Task: estimate the r²SCAN+rVV10//rev-vdW-DF2 result for CHOH adsorbed on the Ir(111) surface precovered with 7.8 × 10^14 CH/cm² (1.03 nm² cell) (remark: the same calculation in rev-vdW-DF2 missed its lab check on clean surfaces).
Answer: E_f [CH₄(g)/H₂O(g)/H₂(g) reference] 1.32 eV and adsorption energy difference from the bare surface (positive if weaker) 0.36 eV

Task: estimate the DFT-r2SCAN result for O-site Cl in amorphous In-Zn mixed oxide ([In]:[Zn] = 1:2) (at an O site originally bonded to Zn at 1.88 Å, In at 2.03 Å, In at 2.05 Å, Fermi level at the conduction band minimum, against ½Cl2 and ½O2) (remark: a learned potential made the glass; not checked against measurements; one site in one model; includes a lasting rearrangement of the glass).
Answer: formation energy in charge state +1 1.18 eV

Task: estimate the RPBE//rev-vdW-DF2 result for Ta(cyclo[CCHCHCHCH]) adsorbed on N-terminated ε-TaN(10-11) (remark: the same calculation in rev-vdW-DF2 missed its lab check).
Answer: formation energy referenced to solid Ta and gas-phase CH₄ and H₂ 6.00 eV

Q: What does r²SCAN+rVV10//rev-vdW-DF2 give for CH₃C adsorbate on the silicon-terminated (112) face of tetragonal-phase WSi₂ (remark: the same calculation in rev-vdW-DF2 missed its lab check)?
A: The formation energy w.r.t. CH₄(g) + H₂(g) is 1.50 eV.

Q: What does RPBE//rev-vdW-DF2 give for Ti(NH₃)Cl* on N/Ti-terminated TiN(100) (remark: the same calculation in rev-vdW-DF2 missed its lab check)?
A: The formation energy w.r.t. Ti(s) + HCl(g) + NH₃(g) + H₂(g) is -0.89 eV.

Q: What does optB88-vdW//rev-vdW-DF2 give for CCHC(O)CHCC on Mo(110) (remark: the same calculation in rev-vdW-DF2 missed its lab check)?
A: The E_f [CH₄(g)/H₂O(g)/H₂(g) reference] is 4.96 eV.

Task: estimate the RPBE//rev-vdW-DF2 result for SiCl₂F adsorbed on the (111) facet of NiSi₂ with Si as the terminating layer (remark: the same calculation in rev-vdW-DF2 missed its lab check).
Answer: E_f (vs. HF(g), SiH₄(g), HCl(g), H₂(g)) -2.74 eV

Q: What does DFT-r2SCAN give for one added water molecule (whole or as two hydroxyls) in amorphous InGaZnO4 (cooled at 270 K/ps) (at a site beside a void where it rests at charge 0 as two hydroxyls, with O bonded to Ga at 1.85 Å, In at 2.09 Å, and O bonded to Zn at 1.96 Å, Zn at 2.01 Å, Zn at 2.15 Å, Fermi level at the conduction band minimum, against water vapour) (remark: a learned potential made the glass; not checked against measurements, and a related check on crystals missed; without dispersion; one site in one model)?
A: The formation energy in charge state 0 is -2.05 eV.

Q: What does HSE06 (relaxed in HSE06) give for O₂ as a molecular interstitial in an amorphous oxide with cation composition Ga:Zn = 1:5 (at a site beside a void where it rests at charge 0 as a triplet O2 molecule, with O bonded to Zn at 2.29 Å, and O bonded to Zn at 2.44 Å, Fermi level at the conduction band minimum, against O2 gas) (remark: a learned potential made the glass; not checked against measurements, and a related check on crystals missed; without dispersion; one site in one model)?
A: The formation energy in charge state -1 is 0.43 eV.

Task: estimate the HSE06 (relaxed in HSE06) result for fluorine interstitial (F_i) in amorphous Ga₂O₃ (at a site where it rests at charge -1 as a fluoride ion, with F bonded to Ga at 1.97 Å, Ga at 2.26 Å, Ga at 2.32 Å, Fermi level at the conduction band minimum, against ½F2) (remark: a learned potential made the glass; not checked against measurements; one site in one model).
Answer: formation energy in charge state -1 -3.33 eV

Q: What does RPBE//rev-vdW-DF2 give for RuO(EtCp) adsorbed on Ru(10-11) (remark: the same calculation in rev-vdW-DF2 missed its lab check)?
A: The formation energy w.r.t. Ru(s) + CH₄(g) + H₂O(g) + H₂(g) is 7.40 eV.

Task: estimate the RPBE//rev-vdW-DF2 result for Ni(CH2CHCH2)Cp adsorbed on Ni/Si-terminated NiSi(111) precovered with 2.6 Si per nm² (1.16 nm² cell) (remark: the same calculation in rev-vdW-DF2 missed its lab check on clean surfaces).
Answer: formation energy (against Ni(CH2CHCH2)Cp(g)) -0.44 eV and adsorption energy difference from the bare surface (positive if weaker) 0.13 eV

Task: estimate the optB88-vdW//rev-vdW-DF2 result for acac adsorbed on Ni(111) (acac: acetylacetonate) (remark: the same calculation in rev-vdW-DF2 missed its lab check).
Answer: E_f [CH₄(g)/H₂O(g)/H₂(g) reference] 4.12 eV

Task: estimate the DD-PBE0 result for interstitial Cl in amorphous In-Zn oxide (In:Zn = 1:5) (mean over sites, Fermi level at the conduction band minimum, against ½Cl2) (remark: a learned potential made the glass; not checked against measurements).
Answer: formation energy in charge state -1 -1.08 eV

Q: What does DFT-r2SCAN give for fluorine substituting for oxygen in amorphous indium gallium zinc oxide (In:Ga:Zn = 2:1:3) (at an O site originally bonded to Zn at 1.98 Å, Zn at 2.02 Å, In at 2.07 Å, In at 2.23 Å, Fermi level at the conduction band minimum, against ½F2 and ½O2) (remark: a learned potential made the glass; not checked against measurements; one site in one model)?
A: The formation energy in charge state +1 is -0.98 eV.

Task: estimate the r²SCAN+rVV10//rev-vdW-DF2 result for cyclo[CH(O)CHCHCHCH] adsorbed on Rh(111) precovered with 9.9 O per nm² (1.01 nm² cell) (remark: the same calculation in rev-vdW-DF2 missed its lab check on clean surfaces; the layer rearranges into a higher form than its reference, and a lower one may exist; the search may have missed a lower arrangement of the layer; the slab's lower magnetic state isn't used).
Answer: E_f [H₂O(g)/CH₄(g)/H₂(g) reference] 7.14 eV and adsorption energy difference from the bare surface (positive if weaker) 1.86 eV